DFT results

SOGGA run on (010)-oriented InAl2As3 surface (Cc), thickness t = 6.2 Å finished: E_vac − E_CBM = 4.69 eV
r2SCAN meta-GGA run on Ag2HgGeSeTe3 (Cm), (010) surface, 8.9 Å film finished: E_vac − E_CBM = 4.29 eV
r2SCAN meta-GGA run on (100)-oriented BaCoO3 surface (Cmcm), thickness t = 5.7 Å finished: E_vac − E_CBM = 3.13 eV
DFT (PBEsol) run on (010)-oriented LiSrAs surface (Pnma), thickness t = 6.7 Å finished: E_vac − E_CBM = 2.22 eV
HSE06+D3(BJ) run on NbTeI3 (P2/c), sheet, 1 layer finished: E_vac − E_CBM = 4.26 eV
HSE06 hybrid DFT run on (110)-oriented MgSbSe2Br surface (C2/m), thickness t = 11.3 Å finished: E_vac − E_CBM = 3.94 eV
DFT (PBEsol) run on (010)-oriented YHOSe surface (P2_1/m), thickness t = 17.8 Å finished: E_vac − E_CBM = 2.53 eV
DFT (PBEsol) run on (100)-oriented In2Ga2AlN5 surface (C2), thickness t = 11.1 Å finished: E_vac − E_CBM = 3.83 eV
HISS+SOC run on (010)-oriented K5AuCl4 surface (C2/m), thickness t = 8.9 Å finished: E_vac − E_CBM = 1.32 eV
mBEEF run on (100)-oriented RbLi2F3 surface (Immm), thickness t = 7.7 Å finished: E_vac − E_CBM = 0.95 eV
DFT-LDA run on SnPS3 (R-3), sheet, 2 layers finished: E_vac − E_CBM = 4.44 eV
vdW-DF2 run on (100)-oriented GaAl2PSb2 surface (Imm2), thickness t = 6.3 Å finished: E_vac − E_CBM = 4.70 eV
r2SCAN+D3(BJ)-ATM run on (11-20)-oriented RbK5P2 surface (P3m1), thickness t = 11.3 Å finished: E_vac − E_CBM = 1.99 eV
HISS run on Bi3AsS3 (P21/m), (010) surface, 8.2 Å film finished: E_vac − E_CBM = 4.36 eV
r2SCAN+D4 run on (11-20)-oriented wurtzite MgS surface (P6_3mc), thickness t = 18.1 Å finished: E_vac − E_CBM = 2.66 eV
DFT (PBEsol) run on (100)-oriented BaMgAsF surface (P4/nmm), thickness t = 10.9 Å finished: E_vac − E_CBM = 2.49 eV
DFT (PBEsol) run on (010)-oriented monoclinic Ba2BiSbO6 surface, thickness t = 6.0 Å finished: E_vac − E_CBM = 2.97 eV
r2SCAN meta-GGA run on Cd2HgZn2Se5 (R3m), (11-20) surface, 8.3 Å film finished: E_vac − E_CBM = 4.25 eV
r2SCAN meta-GGA run on In3Al2PAs4 (Imm2), (100) surface, 4.1 Å film finished: E_vac − E_CBM = 3.52 eV
DFT (PBEsol) run on (100)-oriented anti-Ruddlesden-Popper Na4OI2 surface, thickness t = 4.6 Å finished: E_vac − E_CBM = 2.19 eV
HSE06+D3 run on WMoSe2Te2 (Cm), free-standing 2D crystal, 2-layer slab finished: E_vac − E_CBM = 3.68 eV
HISS run on (010)-oriented InGaAl2N4 surface (C2/m), thickness t = 6.0 Å finished: E_vac − E_CBM = 4.26 eV
HLE17 run on (11-20)-oriented RbAlPH surface (P6_3mc), thickness t = 7.9 Å finished: E_vac − E_CBM = 1.92 eV
r2SCAN meta-GGA run on Sr2AsI, (11-20) surface slab, with a thickness of about 9 Å, orientation given in the ordered crystal's own axes finished: E_vac − E_CBM = 2.02 eV
r2SCAN meta-GGA run on (11-20)-oriented Cd4ZnS5 surface (R3m), thickness t = 6.1 Å finished: E_vac − E_CBM = 3.89 eV
WC run on GeTe, free-standing 2D crystal finished: E_vac − E_CBM = 4.00 eV
DFT-LDA run on (010)-oriented ScPb2BiO6 surface (P2_1/c), thickness t = 11.7 Å finished: E_vac − E_CBM = 5.03 eV
HSE06 hybrid DFT run on (010)-oriented CaHOAt surface (C2/m), thickness t = 10.4 Å finished: E_vac − E_CBM = 2.04 eV
r2SCAN meta-GGA run on (010)-oriented CsKC2 surface (Pnma), thickness t = 8.8 Å finished: E_vac − E_CBM = 0.57 eV
HSE06+D3(BJ) run on ZrSeTe (P6_3mc), free-standing 2D crystal, 2-layer slab finished: E_vac − E_CBM = 4.83 eV
r2SCAN+rVV10 run on (010)-oriented Ag2MnCr2S6 surface (C2/m), thickness t = 10.2 Å finished: E_vac − E_CBM = 4.91 eV
HSE12 run on (110)-oriented Zn2OS surface (I-42d), thickness t = 5.2 Å finished: E_vac − E_CBM = 3.43 eV